First-principles data

crystal	symmetry	theory	density of states within about 0.2 eV of the Fermi energy [states/eV per atom]
Cu$_2$SiSe$_3$	Imm2, no. 44	optB88-vdW	0.138